First-principles data

| crystal | symmetry | case | method | unit-cell edge length a [Å] | c lattice constant [Å] | mass per unit volume [g/cm3] | avg. NN distance rNN [Å] | shortest Li–neighbor distance in the first coordination shell [Å] | longest Li bond length in the first coordination shell [Å] |
|---|---|---|---|---|---|---|---|---|---|
| hexagonal KLiTe₂ | P6₃/mmc | pressure: 2 GPa | PBE | 4.771 | 13.13 | 3.866 | 2.983 | 3.079 | 3.079 |